Computed values

Task: estimate the DFT (LDA) result for PtSSe/PtSe2 heterobilayer (top/bottom) in AbC/AcB stacking, upper layer S-Pt-Se bottom to top (sites lettered from the bottom, anions in capitals, strained to a common lattice) (remark: not checked against measurements).
Answer: valence band maximum relative to the vacuum above -4.844 eV and conduction band minimum relative to the vacuum above -4.439 eV

Q: What does r2SCAN+rVV10 give for antipolar orthorhombic (Pbca) Hf0.5Zr0.5O2 with Mg on 3.12% of the cation sites and compensating vacancies on 1.56% of the O sites (clamped to the polar phase's (001) plane at +3% biaxial strain, in its own lowest orientation, one quasi-random Zr16Hf15MgO63 cell) (remark: not checked against measurements)?
A: The energy relative to the polar Pca21 film is -28.6 meV per formula unit.

Task: estimate the PBE0-D3(BJ)/SMD//B3LYP-D4 result for the aqueous cleavage of the Si-Si bond of SiH2(NH2)-SiH3 (a cluster model of silicon-rich nitride) by F⁻ (3 further explicit waters, etchant at 1 mol/L, an alternative to the lowest path found, associative path) (remark: this method missed its lab check; rough, as a constrained structure stands in for a saddle).
Answer: Gibbs energy barrier at 25 °C (largest rise from the reactants or any minimum reached first) 74.4 kJ/mol

Task: estimate the DFT-r2SCAN result for interstitial O paired with Mn substituting for Mo in molybdenum (Mo) in No. 229 (108-site supercell, 1.88 Å apart, sharing no host neighbours, O beside 5 Mo).
Answer: change in the relaxation volume on pairing -2.0 Å³, largest displacement of a host atom 0.29 Å, Bader charge of Mn 0.34 e, shortest Mn-Mo distance 2.59 Å, displacement of Mn off the lattice site 0.41 Å and Bader charge of O -1.28 e

Q: What does HISS give for Ge at a substitutional site adjacent to an interstitial N atom in silicon (Si) (net spin 1 μB at charge 0 and 0 μB at charge -1, in a metastable form at charge 0)?
A: The mass-weighted displacement ΔQ between the charge states (0/-1) is 2.49 amu^½ Å and the largest displacement of an atom between the charge states (0/-1) is 0.50 Å.

Q: What does ωB97M-V//ωB97X-D3(BJ) give for the gas-phase dissociative ionization e⁻ + Sb(SiMe3)Cl2 → Sb(SiMe3)Cl⁺ (rearranged) + Cl + 2 e⁻ (remark: not checked against measurements)?
A: The thermochemical threshold energy at 0 K is 10.58 eV.

Task: estimate the RPBE//rev-vdW-DF2 result for CoH(PF3)4* → CoH(PF3)3* + PF3* over CoSi(100) terminated by Co and Si, H precoverage 10.2 nm⁻² (1.56 nm² cell) (remark: only an estimate, as no saddle converged; the reactant is unbound in this method, so this means little).
Answer: activation barrier from the adsorbed reactant 3.42 eV

Q: What does rev-vdW-DF2 give for the elementary step *SiHF3 → *SiHF2 + *F on tetragonal-phase MoSi2(110) with mixed Mo/Si termination (remark: this method missed its lab check; it probably has a faster way to split)?
A: The activation barrier from the adsorbed reactant is 1.09 eV and the energy of the transition state relative to the gas-phase reactant is -0.01 eV.